DFT results

Compound; System; Functional; Remark; Result
bilayer of GaSe-type Ga2SSe (S-Ga-Ga-Se from the bottom) on H-MoTe2 in AbA CbbC stacking; stacking written from the bottom layer up, anion sites capitalized, lattice mismatch fully accommodated by strain; HSE06-D3(BJ) on r2SCAN+rVV10 geometries; not checked against measurements; change in electrostatic potential from the bottom vacuum to the top vacuum 254.8 mV
a bilayer of ZrSSe (S-Zr-Se from the bottom) on GaSe midway between AbbA BaC and AbbA CbA stacking; sites lettered from the bottom, anions in capitals, strained to a common lattice; HSE06-D3(BJ) on r2SCAN+rVV10 geometries; not checked against measurements; change in electrostatic potential from the bottom vacuum to the top vacuum -88.7 mV
MgBr₂ (top)/ZrSe₂ (bottom) bilayer with antiparallel alignment and AbC AcB stacking; stacking written from the bottom layer up, anion sites capitalized, lattice mismatch fully accommodated by strain; optB86b-vdW; not checked against measurements; "change in electrostatic potential from the bottom vacuum to the top vacuum 146.4 mV; rigid-layer shear mode frequency 15.4 1/cm; interlayer breathing frequency ω_LB in the rigid-layer model 31.6 1/cm"